{"formula": "Au3CuSn4", "sg": "C2/m", "case": "(100) surface, slab thickness = 10.8 Å", "xc": "DFT-PBEsol", "density of states within about 0.2 eV of the Fermi level [states/eV per atom]": 0.481}
{"formula": "RuIrNiCu", "sg": "Pmm2", "xc": "DFT-PBE", "lowest optical phonon at the zone centre (negative if imaginary) [cm⁻¹]": 114.8}